DFT results

surface reaction H2(ad) → 2 H(ad) on Mo(110) with coadsorbed CH2CHCH2 (1.8 nm⁻²), 1.12 nm² cell | r2SCAN+rVV10//rev-vdW-DF2 (remark: not checked against measurements) | ΔE of reaction with adsorbates at infinite separation: -1.23 eV
gaseous TaMe5, name: pentamethyltantalum | ωB97X-D3(BJ) | shortest Ta–C bond length (central atom to ligand): 2.143 Å | longest center-to-ligand Ta–C distance: 2.175 Å | C-Ta-C bond angle (min.): 82 degrees | largest C–Ta–C bond angle: 136 degrees